First-principles data

crystal, symmetry, case, theory, remark, ionization energy [eV]
Pt3TeSe5, R3, "sheet, 2 layers", r2SCAN+D3(BJ), doubtful, 5.34